First-principles data

When Si_i in zinc-blende AlAs (q = +2) is calculated with r²SCAN + T-matrix (remark: not checked against measurements; the defect's scattering is probably a little low; a weak resonance can come from the cell's size), the resonant phonon-scattering frequency is 1.6 THz.
We ran DFT-r2SCAN on Zr5AlPb3 (P63/mcm) (relaxed using the r2SCAN functional) and found that its ballistic conductance per area (across the (0001) plane) is 0.470 ×10¹⁵ S/m², its ballistic conductance per area (across the (10-10) plane) is 0.222 ×10¹⁵ S/m², its ballistic conductance per area (across the (11-20) plane) is 0.223 ×10¹⁵ S/m² and its ballistic conductance per area (across the (10-11) plane) is 0.405 ×10¹⁵ S/m².